formula & symmetry & functional & computed energy band gap [eV] \\
\hline
PtLa3Te2 & I4/mmm, No. 139 & HSE & 0.00 \\
TaSbF10 & P-1, No. 2 & HSE & 7.43 \\
NiBiSr2O6 & P2_1/c, No. 14 & r2SCAN+U & 0.00 \\
EuKO2 & P6_3/mmc, No. 194 & r²SCAN & 0.25 \\
Ni3Mg5O8 & R-3m, No. 166 & GW (G0W0 from r2SCAN) & 5.32 \\
Fe5As & C2/m, No. 12 & r²SCAN & 0.00 \\
OsK2F6 & P-3m1, No. 164 & HSE & 2.28 \\
Mg3In2Sn6 & P-1 & HSE & 0.00 \\
BiIn4Ag & C2/m, No. 12 & r²SCAN & 0.00 \\
SrP2S6 & C2/c, No. 15 & r2SCAN+rVV10 & 2.34 \\
Al2Co3Fe & P4/mmm, No. 123 & r²SCAN & 0.00 \\
LaAgZnGa2 & I-4m2 & r²SCAN & 0.00 \\
ZrPu2Rb2Se6 & C2/m, No. 12 & HSE & 1.43 \\
Pd2Ni2Zr2HfP4 & Pm, No. 6 & r²SCAN & 0.00 \\
PtBa4O6 & R-3c, No. 167 & HSE & 3.39 \\
1T-TiLiS2 & - & HSE & 0.88 \\
GaPTeSe3 & P1, No. 1 & HSE & 1.59 \\
Ba5Sb2 & C2/c & HSE & 0.17 \\
Zr(H2PO4)(PO4)·2H2O & P21 & HSE & 6.53 \\
SnCa2P & Cmcm, No. 63 & HSE & 0.00 \\
C26H36Al2Cl6N2 & P-1 & HSE & 1.91 \\
HfAg3F7 & Cm, No. 8 & GW (G0W0 from r2SCAN) & 4.44 \\
Ru2ScP2 & I4/mmm, No. 139 & r²SCAN & 0.00 \\
BiPdSb & P4/nmm, No. 129 & r2SCAN+rVV10 & 0.00 \\